Within r2SCAN+U+rVV10, C5H18N2O21Se6V3 in P1 is found to have an elastic constant (C11) of 55.7 GPa, an elastic constant (C12) of 16.8 GPa, an elastic constant (C13) of 20.1 GPa, an elastic constant (C22) of 64.8 GPa, an elastic constant (C23) of 22.7 GPa and an elastic constant (C33) of 54.1 GPa.